DFT results

Task: estimate the DFT-HSE06 result for B3C4Lu4 (P-1, triclinic) (structure optimized with r2SCAN, axes chosen so that c > b > a).
Answer: ⟨v_F⟩ 7.51 ×10⁵ m/s

Q: What does a mean-field microkinetic model on RPBE//rev-vdW-DF2 (worse than guessing on published processes) give for thermal ALD of Ni2Si on Ni-terminated δ-Ni2Si(100) (axes b < a < c) from Ni(tmeda)Cl2, then SiH3Cl (doses: 10 Pa for 2 s then 100 Pa for 10 s, with 5 s purges, tmeda: tetramethylethylenediamine) (remark: this model missed its lab check; growth from the precursor alone may be false; the model has no sink for the precursor's carbon, so any that stays limits growth; some by-products' volatility is assumed; the precursor may be bound too weakly, as this method favours another spin; saturation is unsure, as dense layers rebuild the surface; self-limited growth, off the film's composition; the amount may depend on the film's assumed reach)?
A: The net number of Ni atoms deposited per unit area per cycle at 100 °C is 17 atoms/nm², the net number of Si atoms deposited per unit area per cycle at 100 °C is 34 atoms/nm², the net number of Ni atoms deposited per unit area per cycle at 200 °C is 20 atoms/nm², the net number of Si atoms deposited per unit area per cycle at 200 °C is 40 atoms/nm², the net number of Ni atoms deposited per unit area per cycle at 300 °C is 20 atoms/nm² and the net number of Si atoms deposited per unit area per cycle at 300 °C is 40 atoms/nm².

Task: estimate the harmonic transition-state theory on optB88-vdW//rev-vdW-DF2 result for the reaction SiCl2OCH(CH2N(CH3)2)(CH3)* → dmap* + SiCl2* on Ni/Si-terminated NiSi(111) (dmap: 1-dimethylamino-2-propoxide) (remark: the same calculation in rev-vdW-DF2 missed its lab check on barriers).
Answer: 200 °C forward rate constant, log10(k/s⁻¹) 7.8, 300 °C forward rate constant, log10(k/s⁻¹) 8.6, 400 °C forward rate constant, log10(k/s⁻¹) 9.2 and 300 °C reverse rate constant per site at unit coverages, log10(k/s⁻¹) 5.6

Q: What does DFT-PBEsol give for the band of the Al-N stretch of NH3 bonded to Al (mixed with the motion of the slab's own bonds; wag of NH2 bonded to Al; 4 modes per cell) on AlN(0001) covered by 3/4 ML NH2 + 1/4 ML NH3 at Al atop sites (simulation cell of 1.0 nm²) (remark: the slab has an unscreened polarization field)?
A: The mean internuclear distance r of the bonds taking part in the stretch is 1.931 Å.

Task: estimate the r2SCAN+rVV10//rev-vdW-DF2 result for the elementary step Al(CH3)2Br* + * → Al(CH3)Br* + CH3* on W(110) (remark: the same calculation in rev-vdW-DF2 missed its lab check; no saddle, as the path falls straight to the products; a reactant or product has no intact minimum).
Answer: apparent activation energy along the proposed path, relative to the reactant in the gas phase -2.97 eV

Task: estimate the ωB97M-V/SMD//B3LYP-D4 result for the aqueous oxidation of the Si-Si bond of SiH(SiH3)2-SiH3 (a cluster model of silicon) by HO2⁻ (3 further explicit waters, etchant at 1 mol/L, multistep oxidation) (remark: this method missed its lab check; the change with temperature is unreliable).
Answer: ΔG‡(80 °C, largest rise from reactants or any earlier minimum) 49.8 kJ mol⁻¹ and base-10 logarithm of the per-bond Eyring rate in s⁻¹ at 80 °C and an etchant concentration of 1 mol L⁻¹ 5.5

Q: What does HSE06 (relaxed in HSE06) + transition-state theory with r2SCAN prefactors give for a-InGaZnO4 (cooled at 3 K/ps) with interstitial H (model 1 (168 atoms/cell)) (remark: a learned potential made the glass; the activation energy is too high, to judge by measurements; corrected for the glass's own relaxation)?
A: The effective activation energy of defect diffusion, charge state +1, 100 to 400 °C is 1.38 eV and the common logarithm of the pre-exponential diffusion constant D₀ in cm² s⁻¹, charge state +1, 100 to 400 °C is -0.5.

Task: estimate the RPBE//r2SCAN+rVV10 result for the reaction SiH4 → SiH3* + H* (dissociative adsorption) on TiN(100) surface, no adsorbates or surface termination groups (surface supercell of 1.16 nm²) (remark: r2SCAN+rVV10 missed its lab check on barriers; its electronic state is in doubt).
Answer: forward reaction barrier from the adsorbed state 0.67 eV, relative energy of the transition state (zero = separated reactants) 0.96 eV, activation energy of the reverse reaction 0.43 eV and E_a,overall (largest energy increase from any state to a later one) 0.96 eV

Q: What does PBE0-D3(BJ) give for the gas-phase reaction AsMe3 + HF → AsMe2F + CH4 (remark: not checked against measurements; the barrier from the reactants' complex may be much higher)?
A: The H_TS − ΣH(separated reactants) at 298 K, one step is 189.3 kJ mol⁻¹ and the entropy of activation at 298 K and 1 bar (elementary step, from separated reactants) is -131 J/(mol K).

Task: estimate the r2SCAN+rVV10 result for non-polar orthorhombic (Pbcn) HfO2 with N on 3.12% of the anion sites and compensating vacancies on 1.56% of the O sites (stress-free, Hf32O61N2 cell).
Answer: crystal volume per cation-sublattice site 36.45 Å3

Task: estimate the rev-vdW-DF2 result for an adlayer of atomic Ti on Si-terminated TiSi(210) (axes b < c < a) (0.97 nm² cell) (remark: lies above a mixture of thinner and denser layers in rev-vdW-DF2; the program warned about an electronic state).
Answer: eΦ at an adsorbate coverage of 12.3 per nm² 4.25 eV and mean atoms-in-molecules (Bader) net charge per adsorbate at 12.3 per square nanometre 0.27 e

Q: What does PBEsol ΔSCF on r2SCAN+rVV10 geometries give for a Ni atom (in C10H10Ni; bonded to 8 C) of reacted NiCp2 (inserted into a surface Si-Si bond) on Si(100)-(2×1), with one H on each dimer atom (coverage 0.85 per nm²) (remark: not checked against measurements; other products may be lower; less sure for a transition metal in a compound)?
A: The Ni 2p3/2 binding energy shift relative to Ni bonded to 4 C in gas-phase Ni(CO)4 is -3.60 eV.

Task: estimate the DD-PBE0 on r2SCAN geometries result for an extra Al atom in amorphous MgAl2O4 (Fermi level at mid-gap) (remark: not checked against measurements; a learned potential made the glass).
Answer: equilibrium charge state 3 e

Task: estimate the ωB97X-D3(BJ) result for gaseous ZnHEt (name: ethylhydridozinc).
Answer: ZPE correction 1.931 eV

Task: estimate the r2SCAN+rVV10 result for TiF4 adsorbed on the α-cristobalite SiO2 (101) surface (4.9 single silanols nm⁻²) (coverage 0.61 × 10¹⁴ cm⁻², molecular state).
Answer: deformation energy of the surface 0.38 eV, adsorbate deformation energy 0.77 eV, interaction energy of adsorbate and substrate frozen in their adsorbed geometries -2.24 eV, E_c^nl contribution to E_ads -0.21 eV, adsorption-induced change in zero-point energy 0.03 eV and maximum adsorbate vibrational wavenumber (harmonic approximation) 757 cm⁻¹

Q: What does PBE0-D3(BJ)//ωB97X-D3(BJ) give for gas-phase negative ion formation via e⁻ + NCl3 → NCl2 + Cl⁻ (remark: not checked against measurements)?
A: The thermodynamic energy threshold E_thr at 0 K is -2.16 eV.

Task: estimate the r2SCAN+rVV10 result for the reaction Sn (adatom) + Si (top layer) → Sn (top layer) + Si (adatom) (an adatom's exchange into the top layer) on clean Si(001)-2×1 with −1.5% in-plane biaxial strain (surface supercell of 2.29 nm²) (remark: not checked against measurements; a bare dimer is flat rather than buckled in some state).
Answer: energy of the products relative to the reactants 0.22 eV

Q: What does DFT-r2SCAN give for GaN (gallium mononitride) (P63mc, hexagonal) (wurtzite phase, under pure shear stress on the (10-11) plane in the [-12-10] direction)?
A: The Ga-N bond length (most elongated bond of this type) under a shear strain of 17.5% is 2.007 Å, the Ga-N bond length (most elongated bond of this type) under a shear strain of 21% is 2.022 Å, the Ga-N bond length (most elongated bond of this type) under a shear strain of 24.5% is 2.041 Å, the Ga-N bond length (most elongated bond of this type) under a shear strain of 28% is 2.062 Å, the Ga-N bond length (most elongated bond of this type) under a shear strain of 31.5% is 2.080 Å and the Ga-N bond length (most elongated bond of this type) under a shear strain of 33.2% is 2.090 Å.

Task: estimate the TASK on r2SCAN+rVV10 geometries result for 2H-WS2 (space group P63/mmc) with Ta replacing 4.17% of the W atoms (7.7×10²⁰ cm⁻³) (layered crystal in bulk form, neutral dopant superlattice, r2SCAN+rVV10 cell parameters of the undoped host, SOC excluded) (remark: not checked against measurements).
Answer: valence band maximum relative to the Fermi level in the undoped crystal with the same hole density and a uniform neutralising background 0.440 eV

Task: estimate the DFT-HSE06 result for Nb3PbS6 (P63/mcm, hexagonal) (after r2SCAN structural relaxation).
Answer: product of bulk resistivity and electron mean free path for current along a, with constant mean free path 26.6 ×10⁻¹⁶ Ω m², ρ₀λ product along c (constant mean free path approximation) 726 ×10⁻¹⁶ Ω m² and ratio λ/⟨σ⟩ of mean free path to direction-averaged conductivity (constant λ) 39.1 ×10⁻¹⁶ Ω m²

Q: What does transition-state theory with Eckart tunneling on ωB97M-V//ωB97X-D3(BJ) give for the gas-phase reaction Al(CH3CH(CH3)O)(CH3)2 + Si(NH2)4 → Al(NHSi(NH2)3)(CH3CH(CH3)O)(CH3) + CH4 (second reactant: a molecular model of an amino group; surface modeled: silicon nitride) (remark: not checked against measurements)?
A: The log10(k_∞/cm³ molecule⁻¹ s⁻¹) at 100 °C is -18.1, the log10(k_∞/cm³ molecule⁻¹ s⁻¹) at 200 °C is -17.9, the log10(k_∞/cm³ molecule⁻¹ s⁻¹) at 300 °C is -17.6 and the log10(k_∞/cm³ molecule⁻¹ s⁻¹) at 400 °C is -17.4.

Q: What does DFT-r2SCAN give for HfO2:Y (Pca2₁, 6.25% cation-site substitution, 1.56% of O sites vacant for charge balance) ((001) layer strained biaxially by 0%, random alloy modelled by a single Hf30Y2O63 SQS, no domain walls, long axis as 1 and polarization direction as 3, fluorite taken as the nonpolar reference) (remark: not checked against measurements)?
A: The d33,f along the film normal is -3.08 pm/V.

Task: estimate the DFT-r2SCAN result for an O atom (bonded to 4 In; 3.38 Å from the defect) at an O vacancy (charge 0; the missing O was bonded to 3 In; nearest metals In at 1.7 Å, In at 2.1 Å, In at 2.3 Å, In at 3.3 Å and In at 4.0 Å) in amorphous In2O3 (remark: not checked against measurements; a learned potential made the glass; the structure isn't a minimum in HSE06; it may ionize in a larger cell; with the core hole its sign may differ).
Answer: O 1s binding energy shift without final-state effects, relative to the O average in the defect-free film 0.30 eV and initial-state O 1s core-level binding energy shift relative to the same atom in the defect-free structure 0.06 eV

Task: estimate the r2SCAN+rVV10 result for the m-HfO2(110) surface (P21/c phase) (with water at a chemical potential of -1.0 eV from a free molecule's energy at 0 K, lowest termination found) (remark: this method missed its lab check).
Answer: surface energy 0.99 J/m²

Task: estimate the PBE0-D3(BJ)//ωB97X-D3(BJ) result for the gas-phase reaction Mo(CO)5 + cyclo[NHSiH2NHSiH2] → MoH(cyclo[NSiH2NHSiH2])(CO)5 (second reactant: a molecular model of a silazane ring of two Si; surface modeled: silicon nitride) (remark: not checked against measurements; a structure keeps a stray imaginary mode).
Answer: ΔH of reaction at 298 K 29.4 kJ mol⁻¹

Q: What does rev-vdW-DF2//r2SCAN+rVV10 give for the reaction SiH2* → SiH* + H* (decomposition of an adsorbed fragment; the group's H moves to a surface Ge atom that is two bonds from its site) bridging the two atoms of one dimer (Ge and Ge) on otherwise clean Ge(001)-2×1 at ε∥ = +1.5% (surface supercell of 2.64 nm²) (remark: not checked against measurements)?
A: The energy of the products relative to the reactants is 0.23 eV.

Q: What does ωB97M-V//ωB97X-D3(BJ) give for the gas-phase dissociation RuCp(allyl)(CO)⁺ → RuCp(allyl)⁺ + CO (remark: not checked against measurements)?
A: The 0 K dissociation energy is 1.48 eV.

Q: What does harmonic transition-state theory on r2SCAN+rVV10//rev-vdW-DF2 give for the reaction AlH3(N(CH3)3)* → AlH3* + N(CH3)3* on Ir(111) precovered with 11.6 F per nm² (A = 1.03 nm²) (remark: the same calculation in rev-vdW-DF2 missed its lab check on clean surfaces' barriers; it may split as it lands; only an estimate, as no saddle converged; may be too fast, as any rise to the separated fragments isn't counted)?
A: The 200 °C forward rate constant, log10(k/s⁻¹) is -19.4, the 300 °C forward rate constant, log10(k/s⁻¹) is -13.5 and the 400 °C forward rate constant, log10(k/s⁻¹) is -9.4.

Task: estimate the optB88-vdW//rev-vdW-DF2 result for CHCHC(O)CHCCHC(ads) on Ru(0001) (remark: the same calculation in rev-vdW-DF2 missed its lab check).
Answer: formation energy relative to CH4(g), H2O(g) and H2(g) 6.49 eV

Task: estimate the r2SCAN-D4/SMD//B3LYP-D4 result for F⁻-mediated splitting of SiF3-OSi(OH)2F (SiO2 model cluster) at its Si–O bond under aqueous conditions (explicit solvation by 3 further H2O, 1 mol dm⁻³ etchant, by an associative mechanism) (remark: this method missed its lab check; the change with temperature is unreliable).
Answer: base-10 logarithm of the per-bond Eyring rate in s⁻¹ at 80 °C and an etchant concentration of 1 mol L⁻¹ 7.0

Q: What does DFT-HSE06 give for a Sn vacancy complexed with F on the O site in rutile tin(IV) oxide (P42/mnm, tetragonal) (most favourable atomic arrangement for each defect charge) (remark: the supercell may bias an open shell's anisotropy; not checked against measurements)?
A: The lowest principal elastic dipole moment at charge -2 and E_F = E_v (positive sign: defect expands the lattice) is 3.8 eV, the second-largest principal value of the elastic dipole tensor P_ij at q = -2 with the Fermi level at the valence band edge (positive sign for expansion) is 7.5 eV and the maximum principal elastic dipole, charge -2, E_F − E_VBM = 0 (positive for expansion) is 16.8 eV.

Q: What does PBE0-D3(BJ)/SMD//B3LYP-D4 with no outer waters give for the aqueous conversion of [Ga(HCO3)(OH)(H2O)4]⁺ (octahedral, singlet, ligand bound by 1 O, protonated at O) to [Ga(CO3)(H2O)4]⁺ (octahedral, singlet, ligand bound by 2 O) (balanced by liquid water; ligand, in any protonation state: carbonate) (remark: not checked against measurements)?
A: The ΔG° at 25 °C is 13.1 kJ mol⁻¹.